With rev-vdW-DF2, we obtain for solid Zn(tBu)2 (molecular crystal, space group Pnma, 4 formula units per primitive cell) an average Zn–C bond length of 1.985 Å, a shortest intermolecular d(H···H) of 2.30 Å, a shortest intermolecular d(C···H) of 2.90 Å, a shortest intermolecular d(C···C) of 3.67 Å and a shortest intermolecular d(Zn···C) of 3.76 Å. With rev-vdW-DF2, we obtain for solid Zn4(OtBu)4(Et)4 (P1̄ molecular crystal, primitive cell of 2 formula units, disorder represented by an ordered model) an average Zn–C bond length of 1.977 Å, an average Zn–O bond length of 2.099 Å, a shortest intermolecular d(H···H) of 2.19 Å, a shortest intermolecular d(C···H) of 2.79 Å and a shortest intermolecular d(C···C) of 3.47 Å.